DFT results

Na2Tl3Br5 in C2/m
functional: r²SCAN+rVV10
effective mass of electrons: 0.46 m_e